Computed values

When the Pt$_5$In (010) surface (space group C2/m) (8.5 Å film) is calculated with r2SCAN+SOC, the work function is 5.20 eV.
We ran r2SCAN meta-GGA on a (100) film of Zr$_2$Ni$_2$Sb (about 10 Å thick (on the ordered crystal's own axes), with Au for the outermost Ni) and found that its work function is 4.17 eV.
When the (101) surface of Nb5S4 (space group I4/m) (6.2 Å film) is calculated with GGA-PBEsol, the work function is 3.71 eV.
When a (100) film of Ti$_2$WB$_2$ (about 9 Å thick (on the ordered crystal's own axes), with Zr for the outermost Ti) is calculated with SG4, the work function is 3.29 eV.
We ran HSE06 hybrid DFT on the Hf$_3$NiGe$_2$ (100) surface (space group Pnma) (10.6 Å film) and found that its work function is 4.27 eV.
When the PtPd$_4$Cu$_4$ (001) surface (space group I4/mmm) (5.6 Å film) is calculated with GGA-PBEsol, the work function is 5.07 eV.
We ran r2SCAN meta-GGA on the (100) surface of Sc2Si3 (space group Fdd2) (6.7 Å film) and found that its work function is 3.60 eV.
We ran r2SCAN meta-GGA on the TiV$_2$Mo (110) surface (space group F-43m) (6.5 Å film) and found that its work function is 4.74 eV.
We ran r2SCAN meta-GGA on a (100) film of LaPtRhGe$_2$ (about 8 Å thick (on the ordered crystal's own axes), with Ir for the outermost Pt) and found that its work function is 3.91 eV.
We ran GGA-PBEsol on the (10-10) surface of ScAgSn (space group P63mc) (11.8 Å film) and found that its work function is 4.63 eV.
When the TiPdSi (10-10) surface (space group P-62m) (3.7 Å film) is calculated with r2SCAN+SOC, the work function is 4.45 eV.
When the (11-20) surface of TiMnSb (space group P63/mmc) (4.5 Å film) is calculated with DFT-LDA (remark: doubtful), the work function is 4.45 eV.